First-principles data

When Ge3S2Se (I4/mmm) is calculated with LDA, the formation energy per atom is -0.29 eV atom⁻¹.